a collision-limit estimate on r2SCAN-D4//PBE0-D3(BJ) predicts that the gas-phase reaction SnCl3(OiPr) → SnCl2(OiPr) + Cl (remark: not checked against measurements) has a log10 of the upper limit to the high-pressure-limit rate constant (s⁻¹) at 200 °C of -20.4, a log10 of the upper limit to the high-pressure-limit rate constant (s⁻¹) at 300 °C of -13.8 and a log10 of the upper limit to the high-pressure-limit rate constant (s⁻¹) at 400 °C of -9.2.